Computed values

Formula, System, Functional, Remark, Result
2×1-reconstructed Si(100) slab with both atoms of every dimer singly F-terminated, "Sn atom (in C6H18N3Sn; bonded to 3 N, and to F of the surface) of reacted Sn(NMe2)4 (split into C6H18FN3Sn (with F from the slab, with no bond to the surface) and C2H6N (on Si)), adsorbed at an areal density of 0.85/nm²", r2SCAN ΔSCF on r2SCAN+rVV10 geometries, "its lab check passed, but had no case like this; its calibration, in a metal, may not carry over; other products may be lower", "Sn 3d5/2 core-level binding energy (CLBE, from the surface's pre-adsorption vacuum level, aligned to one measured peak) 492.57 eV"
reaction Sc(Me-amd)3* → Sc(CH3NC(CH3)NCH2)(Me-amd)2* + H* on Sc/Si-terminated ScSi(010) (axes c < a < b), "Me-amd: N,N'-dimethylacetamidinate", rev-vdW-DF2, -, stretched C-H bond length in the TS geometry (bond breaking) 1.72 angstrom; modulus of the imaginary harmonic frequency of the transition structure on a rigid slab 911 cm-1; transition-state net Bader charge of the adsorbate -1.18 e; E_ZPE(TS) − E_ZPE(IS) -0.23 eV